Calculated properties

A surface Hf atom (bonded to 3 O, 4 F and H; 2.2 Å below the adsorbate-free surface's top heavy atom) beside intact adsorbed Si2H6 on fluorinated (1̄11) surface of monoclinic HfO₂ with 18.3 F atoms per nm² (adsorbate coverage of 0.76 per nm²) was studied in HSE06 ΔSCF on r2SCAN+rVV10 geometries (remark: its lab check passed, but had no case like this; the surface is metastable, as it has a lower form; its calibration, in a metal, may not carry over; less sure, as electrons probably drifted into a level that the hole pulls down; less sure for a transition metal in a compound), where its Hf 4f7/2 binding energy (referenced to the vacuum level of the adsorbate-free surface, calibrated to one measured line) equals 24.87 eV.